Calculated properties

Formula; Symmetry; Case; Functional; Total magnetic moment change ΔM upon vacancy formation [Bohr magnetons]
Al2Cr5C3; R-3m; neutral Al vacancy defect; r²SCAN; 0.45
Y2Ag5Al5; Pmmm; neutral Al vacancy; r²SCAN; 0.00
InGa7O12; P-1; neutral O vacancy; r²SCAN; 0.00
Ti8C2N3; C2/m; neutral N vacancy; r²SCAN; 0.00